Calculated properties

At the DFT-r2SCAN level, Li3CaCoN3 (R-3) shows a mean Bader basin volume (Li) of 3.0 Å³, a mean Bader basin volume (Ca) of 12.5 Å³, a mean Bader basin volume (Co) of 11.0 Å³ and a mean Bader basin volume (N) of 18.2 Å³. At the DFT-r2SCAN level, trigonal EuRb3Sb2O6 (P-3m1) shows an effective density of valence states at 300 K of 4.7e+20 per cm³, a distance to the next valence band of its spin of 0.00 eV and a distance to the valence top of the other spin of 0.09 eV.